First-principles data

formula & symmetry & system & theory & result \\
\hline
Sc₂VC₂(010) & C2/c, #15 & 4.8 Å slab & GGA-PBEsol & density of states within about 0.2 eV of the Fermi level 0.919 states/eV per atom \\
GaAl₂P₂Sb & Cm, #8 & neutral Ga interstitial (Gaᵢ), simulation box of 54 atoms & HSE & calculated widest gap near the Fermi level 1.379 eV; calculated gap between filled and empty levels 0.000 eV \\